Calculated properties

1. monoclinic HfO2 (P21/c), Mg on Hf's site next to W on Hf's site, charge +1, spin 1/2, about C1 symmetry, nucleus: O with 3 Hf at 2.03 to 2.14 Å, 2.79 Å from the atom with the most spin: HSE (remark: this charge is never the stable one) principal component of A(¹⁷O) with the smallest absolute value -0.34 MHz, ¹⁷O principal hyperfine coupling constant (middle by magnitude) -0.66 MHz, ¹⁷O principal hyperfine coupling constant (largest in magnitude) -20.5 MHz, core-polarisation term of the isotropic ¹⁷O HFCC 5.46 MHz
2. alpha-Al$_{2}$O$_{3}$ (No. 167), N-Cu pair (N$_{\mathrm{O}}$–Cu$_{\mathrm{i}}$), charge +1, spin 1/2, about C1 symmetry, nucleus: O with 4 Al at 1.89 to 2.06 Å and 1 Cu at 2.03 Å, 2.03 Å from the atom with the most spin: HSE principal component of A(¹⁷O) with the smallest absolute value -13.0 MHz, ¹⁷O principal hyperfine coupling constant (middle by magnitude) -13.1 MHz, ¹⁷O principal hyperfine coupling constant (largest in magnitude) -35.9 MHz, core-polarisation term of the isotropic ¹⁷O HFCC 5.50 MHz